## CdGe0.375Si0.625As2 (I-42d), random alloy
r2SCAN+rVV10 results
mean nearest neighbour distances (Ge–As): 2.43 Å
mean nearest neighbour distances (Si–As): 2.36 Å